Task: estimate the MACE-MPA-0 (machine-learned potential) result for Mn2Au10AlIn (No. 139) (remark: doubtful: the cell and its end members may not have kept one structure).
Answer: mixing enthalpy with respect to P4/mmm MnAu5In and P4/mmm MnAu5Al 24.50 meV/atom